Computed values

rhombohedral RbLuO$_2$ [R-3m] by HSE06 → calculated minimum direct band gap 5.11 eV, calculated fundamental gap including spin–orbit effects 4.98 eV, mass density 7.41 g/cm³, energy above the convex hull of competing phases -84 meV per atom; vs expt.: density = 7.6 g/cm³
Zn2C [Pn-3m], no spin by r2SCAN → calculated minimum direct band gap 1.40 eV
monoclinic Ca$_2$V$_3$O$_8$ [C2/m] by HSE06 → calculated minimum direct band gap 2.72 eV, mass density 3.85 g/cm³, energy above the convex hull of competing phases 31 meV per atom
monoclinic ordered Cs$_{0.5}$K$_{0.5}$ClO$_4$ [P2$_1$/m] by HSE06 → calculated minimum direct band gap 7.73 eV
wurtzite-stannite Cu$_2$ZnSiSe$_4$ by HSE06 → calculated minimum direct band gap 1.69 eV, calculated fundamental gap including spin–orbit effects 1.65 eV; vs expt.: smallest direct gap = 2.35 eV (wurtz-stannite, 300 K), band gap = 2.2 eV (wurtz-stannite, indirect, E parallel to c, extrapolated to 0 K)
orthorhombic Cu$_2$MgSiSe$_3$S [Pmn2$_1$] by HSE06 → calculated minimum direct band gap 2.42 eV, calculated fundamental gap including spin–orbit effects 2.40 eV
cubic Er$_3$Cu$_3$Sb$_4$ [I-43d] by r2SCANh (remark: 4f levels left out) → calculated minimum direct band gap 0.83 eV, calculated fundamental gap including spin–orbit effects 0.68 eV
tetragonal AgCuZnGeTe$_4$ [I-4] by r2SCANh → calculated minimum direct band gap 0.39 eV, mass density 5.92 g/cm³, energy above the convex hull of competing phases 21 meV per atom
CaGa2S4 [Cccm] by r2SCAN → calculated minimum direct band gap 3.17 eV; vs expt.: CaGa2S4 (orthorhombic, Fddd): band gap = 4.2 eV
orthorhombic Ag$_2$O$_3$ [Fdd2] by r2SCAN → calculated minimum direct band gap 0.89 eV
Al4Bi3As [I-42m] by HSE06 → calculated minimum direct band gap 0.76 eV
Bi2Pt2O7 [Fd-3m] by r2SCAN → calculated minimum direct band gap 1.17 eV